First-principles data

Compound & Case & Method & Remark & Minimum bond distance r$_{min}$(B–F) [angstrom] & Longest B–F bond length [angstrom] & Adsorbate–surface B–O bond length [angstrom] & Vertical distance above the highest heavy atom of the adsorbate-free surface [angstrom] \\
\hline
pristine monoclinic HfO$_{2}$(001) & B atom (bonded to 3 F, and to O of the surface) of intact adsorbed BF3, coverage = 0.95/nm2 & r2SCAN+rVV10 & the surface is metastable, as it has a lower form; partly dissociated, with a bond stretched by over 18%; at best metastable, as a reacted form is lower; a bond of the surface opens & 1.32 & 1.57 & 1.40 & 1.0 \\